DFT results

[HSE06+D3] HgTeCl [#2], atomically thin sheet, 4-layer-thick film: cleavage energy = 0.31 J/m²
[DFT (r2SCAN)] In2Al2AsSb3 [#115], neutral Al vacancy (V_Al), 32-atom host supercell, chemical potentials taken from the elemental phases: formation energy E_f = 3.03 eV
[DFT (PBEsol)] HgMg2TeSSe [#6]: mixing energy relative to HgMg2S2Se and HgMg2Te2Se in the P3m1 structure = 11.42 meV per atom
[hybrid DFT (HSE06)] Au4Ag3 [#71], (001) face, 10.0 Å thick (remark: doubtful): WF = 4.86 eV
[DFT (r2SCAN)] Ti3VCo4 [#123], (110) face, 4.1 Å thick (remark: doubtful): mean nearest-neighbor separation = 2.367 Å, separation of the film's two opposite outermost atomic planes = 2.197 Å, minimum interatomic distance = 2.309 Å
[DFT (r2SCAN)] Ni3GeSe4 [#121], neutral Ni vacancy (V_Ni) (site 2 of 2), 32-atom host supercell, chemical potentials taken from the elemental phases: formation energy E_f = 0.30 eV
[hybrid DFT (HSE06)] Sr2MgS3 [#164], (10-10) face, 10.5 Å thick: calculated E_gap = 2.39 eV
[rVV10] ICl [#8], neutral antisite I on the Cl sublattice (I_Cl) (1-fold site), supercell of 32 atoms: calculated largest eigenvalue gap in the neighborhood of the Fermi level = 1.273 eV, calculated gap between the highest occupied and lowest unoccupied levels = 1.273 eV